Calculated properties

Compound & Space group & Case & Method & Remark & Result \\
\hline
Cs2Sn2S5 & R3, no. 146 & - & r²SCAN+rVV10 & - & average volume per atom 35.7 Å³ per atom \\
HfNbI5 & P-1 & - & r²SCAN+D4 & - & calculated density 6.28 g/cm³; ΔE vs. competing phases 40 meV/atom \\
Cs4FeS5 & P-1, no. 2 & transition: Néel & r²SCAN linear response & - & Curie-Weiss temperature from linear response -2317 K; magnon band width W_mag (linear-response method) 231 meV; linear-response magnon speed 95.4 km/s \\
LuCoTeO6 & P312 & - & r2SCAN meta-GGA & - & calculated density 7.35 g/cm³; ΔE vs. competing phases -40 meV/atom; E_coh per atom 5.16 eV/atom \\
NbAl4 & I4/mmm, no. 139 & - & r2SCAN meta-GGA & - & average volume per atom 15.8 Å³ per atom \\
CrSi2O5 & Imma, no. 74 & - & r²SCAN+U & - & total magnetic moment per atom 0.00 μ_B/atom \\
Cs2TlScF6 & Fm-3m, no. 225 & - & r2SCAN meta-GGA & - & calculated VBM–CBM gap 5.57 eV \\
cubic perovskite CsYbF3 & Pm-3m, no. 221 & - & r²SCAN+rVV10 & - & heat of formation -3.65 eV/atom \\
Lu(OH)3 & Cc, no. 9 & - & r2SCAN meta-GGA & - & calculated VBM–CBM gap 5.08 eV \\
As3PS3 & Pnma, no. 62 & - & r²SCAN+D4 & - & heat of formation -0.16 eV/atom \\
PrFeCo3Si4 & I4/mmm, no. 139 & - & r2SCAN meta-GGA & 4f moments left out & total magnetic moment per atom 0.14 μ_B/atom \\
CaFe2PtO6 & R3 & - & r2SCAN meta-GGA & - & heat of formation -1.66 eV/atom \\